Computed values

Task: estimate the DFT-PBEsol result for La5Ag4Al (101) [No. 123] (t_film = 11.0 Å).
Answer: theoretical Eg 0.00 eV

Q: What does DFT-PBEsol give for WRhNi4 [No. 216]?
A: The theoretical Eg is 0.00 eV.

Q: What does hybrid DFT (HSE06) give for Pd2In [No. 12]?
A: The theoretical Eg is 0.00 eV.

Task: estimate the HISS result for the (10-10) surface of MgCdZnSe3 [P63mc] (7.2 Å film).
Answer: theoretical Eg 3.02 eV